{"formula": "F solute at the fcc Cu Σ5 (001) twist grain boundary", "case": "one solute atom per 0.64 nm²", "xc": "RPBE", "remark": "the same calculation in r2SCAN missed its lab check", "min E_seg vs. substitutional solute in bulk Cu (E_seg < 0: segregation favored) [eV]": -0.64}